Calculated properties

| Formula | System | Functional | Remark | Anisotropic component (A∥ − A_iso)/2 of the ⁹¹Zr hyperfine tensor [MHz] |
|---|---|---|---|---|
| baddeleyite (ZrO2) | F replacing O, charge 0, spin 1/2, on the O site with 3 Zr at a mean 2.09 Å, about C1 symmetry, nucleus: Zr with 6 O at 2.09 to 2.29 Å and 1 F at 2.22 Å, with the most spin | DD-PBE0 on HSE06 geometries | hardly checked against measurements for such a metal; the orbital term is left out, and may be large; the isotropic part lacks core polarization | -10.6 |